Calculated properties

* CoCp2 adsorbed on bare Pt(111), coverage 0.94 per nm², intact: r2SCAN+rVV10 (remark: partly dissociated, with a bond stretched by over 18%) shortest Co(adsorbate)-Pt(surface) bond length 2.41 Å, shortest C(adsorbate)-Pt(surface) bond length 2.07 Å, largest-magnitude change in Co-C bond length on adsorption (signed) 1.467 Å, largest adsorption-induced change in C-C bond length 0.091 Å, largest-magnitude change in C-H bond length on adsorption (signed) 0.019 Å
* a Si dangling bond (backed by three N) with added Cl near the interface of SiO2 on Si3N4 (model 2), 2.3 Å into the amorphous Si3N4 from interface 1: HISS (remark: one site in one model; the site was built around H, so may be tight; a lower structure may be missing; not checked against measurements) Eb(Cl) at constant q = 0 (vs. free Cl atom, Eb > 0 means bound) 4.30 eV, energy released on binding a free Cl atom, with the Fermi level at the valence-band maximum of amorphous Si3N4 2.48 eV, detachment energy of chlorine as a free atom when the Fermi level lies at midgap of amorphous Si3N4 4.30 eV, energy released on binding a free Cl atom, with the Fermi level at the conduction-band minimum of amorphous Si3N4 2.36 eV
* Ir-Al compound IrAl (Pm-3m), vacancy-mediated Ge diffusion, Ir-site substitutional–vacancy pair, vacancy also on the Ir site: RPBE on r2SCAN geometries (remark: not checked against measurements; an upper bound; activation energies built on it missed their lab check) 3D migration barrier 4.09 eV, E_saddle,max (solute hops) − E_min (solute–vacancy pair) 1.04 eV
* Au (gold) (Fm-3m), free-standing 0.71 nm thick (111) film, slab of 3 atomic layers, ordered N adlayer (6.8 atoms/nm²) on the top surface, 300 K, transport along [10-1], projected onto atomic spheres: DFT (r2SCAN) (remark: the adsorbed layer is unstable against desorbing as molecules) fraction of the ballistic conductance carried by the adsorbed N atoms 14.4 %, relative contribution of atomic layer 1 from the top to the ballistic conductance 29.3 %, relative contribution of atomic layer 2 from the top to the ballistic conductance 24.5 %, relative contribution of atomic layer 3 from the top to the ballistic conductance 31.8 %
* Mo(NH3)P on Mo/N-terminated β-Mo2N(001): rev-vdW-DF2 net QTAIM charge on the adsorbate -0.11 e, work function change upon adsorption at one adsorbate per 1.08 nm² -0.92 eV, highest harmonic wavenumber of the adsorbate 3444 cm-1
* thermal atomic layer deposition of Ni2Al3 from nickelocene and then Al(C2H5)3 on the aluminum-terminated Ni2Al3(10-11) surface, doses: 10 Pa for 2 s then 100 Pa for 10 s, with 5 s purges: a mean-field microkinetic model on optB88-vdW//rev-vdW-DF2 (worse than guessing on published processes) (remark: this model missed its lab check; the model has no sink for the precursor's carbon, so any that stays limits growth; the cycles deposit an excess of the co-reactant's metal, with solid C favoured; the co-reactant alone keeps depositing its own metal) net Al GPC at 300 °C 3.8 atoms/nm², net Ni GPC at 300 °C 0.00 atoms/nm²
* pristine anatase TiO2(101), Cl atom (bonded to Mo, and to Ti of the surface; Cl-Mo 2.43 Å, Cl-surface Ti 2.65 Å) of intact adsorbed MoOCl4, adsorption density 0.86 nm⁻²: PBEsol ΔSCF on r2SCAN+rVV10 geometries (remark: its lab check passed, but had no case like this; partly dissociated, with a bond stretched by over 18%; at best metastable, as a reacted form is lower) Cl 2p3/2 core-level binding energy (CLBE, from the surface's pre-adsorption vacuum level, aligned to one measured peak) 204.09 eV
* gaseous Ir(thd)(CO), name: carbonyl(2,2,6,6-tetramethyl-3,5-heptanedionato)iridium: G0W0@ωB97X-D3(BJ)//ωB97X-D3(BJ) (remark: not checked against measurements) binding energy of occupied level 25, counted from the highest, with levels of like energy grouped 17.9 eV, binding energy of occupied level 26, counted from the highest, with levels of like energy grouped 18.5 eV, binding energy of occupied level 27, counted from the highest, with levels of like energy grouped 19.7 eV, binding energy of occupied level 28, counted from the highest, with levels of like energy grouped 21.2 eV, binding energy of occupied level 29, counted from the highest, with levels of like energy grouped 22.5 eV, binding energy of occupied level 30, counted from the highest, with levels of like energy grouped 23.9 eV
* amorphous Ga-Zn oxide (Ga:Zn = 5:1), O atom (bonded to 2 Ga; to 3 Ga without the defect; 1.83 Å from the defect) at interstitial H (charge +1; as a hydroxyl; nearest metals Ga at 2.4 Å, Ga at 2.5 Å, Ga at 2.7 Å, Ga at 3.1 Å and Ga at 3.4 Å): LAK on r2SCAN geometries (remark: such values missed their lab check; a learned potential made the glass; includes a lasting rearrangement of the glass; the sign means little, as η is near 1) ¹⁷O quadrupole coupling constant (C_Q) -4.82 MHz
* Mo(CO)6 on the clean wurtzite ZnO(10-10) surface, molecular adsorption, coverage 0.75 nm⁻²: ωB97M-V//r2SCAN+rVV10 (remark: not checked against measurements) adsorption energy (negative if bound) -1.43 eV
* aqueous-phase complexation reaction TeO(OH)2(H2O) + C4H6O6 ⇌ Te(C4H4O6)(OH)2 + 2 H2O, ligand, in any protonation state: L-tartrate: r2SCAN-D4/SMD//B3LYP-D4 with no outer waters (remark: not checked against measurements, and ωB97M-V/SMD's mean absolute error on binding constants is 9.3 log units) decadic logarithm of Keq at 25 °C 7.0
* gaseous SiH3(SiMe3), name: (trimethylsilyl)silane: binary-encounter-Bethe (BEB) theory on G0W0 levels//ωB97X-D3(BJ) (remark: this method missed its lab check) peak total electron-impact ionisation cross-section 18.0 Å²